Simulation summary

Crystal & Space group & Case & Method & Remark & Result \\
\hline
Pb3HgO4 & P4/mmm & - & rVV10 & doubtful & average nearest-neighbor distance at the 2-coordinate Hg site 2.338 Å \\
ordered NiIn$_{1.5}$Al$_{0.5}$ & Cmmm & - & GGA-PBEsol & - & volume per atom 18 Å³ per atom \\
Ba$_{3}$SnTi$_{2}$O$_{9}$ & P4/mmm & under uniaxial strain of -0.8% in the [001] direction & GGA-PBE & doubtful & hole eff. mass (directional harmonic avg.) 1.191 m_0 \\
Co$_{2}$NiAl$_{6}$ & P$\bar{3}$m1 & - & vdW-DF-cx & - & volume per atom 15 Å³ per atom \\